Computed values

| Compound | Symmetry | Method | Result |
|---|---|---|---|
| YNiSn₂ | Cmcm | r2SCAN | unscreened intraband plasma energy 4.11 eV; lowest principal unscreened plasma frequency 3.41 eV; lowest-energy plasmon 14.23 eV; solar absorptance α_s (opaque) 47 %; visible light transmittance of a 10 nm film 24 %; spectral extent of optical hyperbolicity 0.00 eV |
| BaMg₆Ga₂ | P4/mmm | r2SCAN | ε_1 at 633 nm -12; Im(ε) at 633 nm 22 |
| Tl₅Nb₂S₄Br₉ | Immm | r²SCAN+rVV10 | principal component of the electric field gradient at the niobium site 10.7 ×10²¹ V/m²; electric field gradient asymmetry η at the niobium nucleus 0.24; Nb quadrupolar coupling constant C_Q (absolute value) 83.2 MHz; highest ν_NQR(Nb) 13.8 MHz; principal component of the electric field gradient at the sulfur site 18.3 ×10²¹ V/m²; electric field gradient asymmetry η at the sulfur nucleus 0.21 |
| C12H21NO4 | P1 | r²SCAN+rVV10 | bulk modulus B 10 GPa |
| RaIr₄S₈ | C2/m | r2SCAN | n(Ir 5d) per atom summed over filled states 7.5; occupied Ir 5d band center relative to the valence band maximum -3.03 eV; n(S 3p) per atom summed over filled states 4.5; occupied S 3p band center relative to the valence band maximum -4.02 eV |
| C₁₆H₁₈N₂Zn | P-1 | r²SCAN+rVV10 | electron effective mass at 15° from the c axis 7.8 m_e; electron effective mass at 25° from [110] 12 m_e; electron effective mass at 23° from [1−10] 23 m_e |
| CaMn₄Ge₆ | I-42m | r2SCAN | formation enthalpy -0.08 eV/atom |
| FrTiVF6 | Imma | r²SCAN+U | n(Ti 3d) per atom summed over filled states 2.0; occupied Ti 3d band center relative to the valence band maximum -4.73 eV; n(V 3d) per atom summed over filled states 3.4; occupied V 3d band center relative to the valence band maximum -1.10 eV; n(F 2p) per atom summed over filled states 5.7; occupied F 2p band center relative to the valence band maximum -6.88 eV |